Simulation summary

NiBiSbO₆ (P4₂nm) by r2SCAN+U => electron effective mass 0.25 electron masses
MoVEu₂O₈ (I-4) by DFT (r2SCAN) => magnetic moment 1.08 μB per atom
C12H12AgCuN3O7 (P-1) by hybrid DFT (HSE06) => calculated band gap 3.73 eV
PtSrP (Pmc2₁) by DFT (r2SCAN) => formation energy -1.24 eV per atom
Zn₂Ir₄Ba₃ (C2/m) by DFT (r2SCAN) => field gradient Vzz (Zn) 10.6 ×10²¹ V/m², field gradient's asymmetry (Zn) 0.55, quadrupole coupling size (Zn) 31.4 MHz, highest NQR line (Zn) 8.94 MHz
C₁₂H₁₃Cl₃N₄O (P-1) by r2SCAN+rVV10 => electron density of states mass 5.8 m_e, effective density of conduction states at 300 K 3.5e+20 per cm³, distance to the next conduction band 0.11 eV, hole mass 5.8 m_e, hole density of states mass 8.7 m_e, effective density of valence states at 300 K 6.5e+20 per cm³
C10H12F2O2S (P21) by r2SCAN+rVV10 => electron effective mass 2.80 electron masses
Ti₅S₈ (C2/m) by DFT (r2SCAN) => mean Bader charge (Ti) 1.73 e, mean Bader charge (S) -1.08 e
Ca2RuSn2 (C2/m) by DFT (r2SCAN) => mean Bader charge (Ca) 1.37 e, mean Bader charge (Ru) -1.02 e, mean Bader charge (Sn) -0.86 e
ScBiSe₃ (R3m) by r2SCAN+rVV10 => bulk over shear modulus 1.68, longitudinal sound speed 3.25 km/s, transverse sound speed 1.87 km/s, mean sound speed 2.08 km/s, Debye temperature 208 K, minimum lattice thermal conductivity 0.44 W/(m K)
AgNiMg₄La₂ (Amm2) by DFT (r2SCAN) => bulk modulus 50 GPa
Cu₅Pd₃ (Cmmm) by DFT (r2SCAN) => reflectance (450 nm) 55 %, reflectance (550 nm) 61 %, reflectance (633 nm) 64 %, reflectance (650 nm) 65 %